DFT results

monoclinic OsSi3Tb3 in C2/m by r2SCAN → density 8.73 g/cm³, energy above competing phases 0 meV/atom, states at Fermi level 0.42 per eV per atom
SrCd15O16 in Im-3m by HSE06 → energy of formation -1.14 eV/atom
chekhovichite (Bi2O11Te4) by HSE06 → energy of formation -1.03 eV/atom
corundum-type Mg4O9Ta2, H_i by r2SCAN, against HSE06's band edges → defect's donor level, below the conduction-band bottom 1.96 eV, defect's acceptor level, above the valence-band top 3.99 eV, defect's deepest level, from the nearer band edge 1.96 eV, formation energy of interstitial H⁺ at the valence-band top, from H2 gas -2.03 eV
cubic In2O7Sn2 in Fd-3m by DD-RSH-CAM → theoretical band gap by DD-RSH-CAM 2.98 eV
inverse perovskite InNSc3, Li_i by r2SCAN → binding energy of one added Li atom -3.22 eV, voltage for one added Li atom -3.22 V, volume that one added Li atom takes up 11.3 Å³, change of the cell's net moment with one Li atom added 0.00 μB
cubic MgPo31Tb32 in Pm-3m by r2SCAN+rVV10 → energy of formation -1.13 eV/atom
tetragonal ordered PbHf0.5Ti0.5O3 in I4mm by HSE06 → net moment 0.00 μB/atom
monoclinic Pt3Si by revTPSS → net moment 0.00 μB/atom
Pd3Au5 in Cmmm by r2SCAN → density 16.42 g/cm³, energy above competing phases 10 meV/atom, cohesive energy 3.77 eV/atom, states at Fermi level 0.33 per eV per atom
orthorhombic GaMg2N4Sb in Pmn2_1, Ni_i by r2SCAN, against HSE06's band edges → defect's donor level, below the conduction-band bottom 0.66 eV, defect's deepest level, from the nearer band edge 1.10 eV
Pd4AlGe3 in Cm, (101) surface by r2SCAN → surface energy 1.03 J/m2
tetragonal ordered HgTe0.75S0.25 in P-4m2, face: (1 1 4) by r2SCAN+rVV10 → mean surface energy of the equilibrium shape 0.23 J/m², share of the equilibrium shape on its main form of face 48 %, flatness of the equilibrium shape 1, elongation of the equilibrium shape 1.09, sphericity of the equilibrium shape 0.90, formation energy of a 5 nm particle -0.091 eV per atom
spinel Cu2GeO4 in I41/amd by r2SCAN → bulk modulus 108 GPa
cubic AgNSc3 in Pm-3m by r2SCAN → density 4.93 g/cm³, energy above competing phases 26 meV/atom, cohesive energy 4.94 eV/atom, states at Fermi level 0.69 per eV per atom
chalcopyrite AgAlTe2 by DD-RSH-CAM with spin-orbit coupling → theoretical excess of the least direct gap over the band gap by DD-RSH-CAM 0.00 eV
wurtzite SeZn in P6_3mc, (11-20) surface by the study of adsorption in HSE06+D4 (starting from r2SCAN's structures) → adsorption energy of CO by HSE06+D4 -0.36 eV
monoclinic Hf4O8V in C2/m, (20-1) surface by r2SCAN+U+rVV10 → surface energy 0.71 J/m2
tetragonal Cu2LuO4 in I4_1/a by r2SCAN → volume 10.5 Å³/atom
NaV3O8 in P21/m by r2SCAN (on a learned potential's structures, which DFT didn't relax again where its forces were small, with any size correction from that potential's own relaxations) (remark: here with no correction for the supercell's size) → migration barrier for interstitial Cu along the easiest path 0.117 eV
rhombohedral F32Ge7W in R3m by optB86b-vdW → density 3.40 g/cm³, energy above competing phases 96 meV/atom
tetragonal ordered CdSn0.5Si0.5As2 in I-4 by r2SCAN+rVV10 → volume 25.8 Å³/atom
Hf15PdC8N8 in P1 by r2SCAN → shear modulus 172 GPa, Young's modulus 420 GPa
monoclinic Ba2O4V in P2_1/c, (001) surface by r2SCAN+U+rVV10 → ionization energy 1.35 eV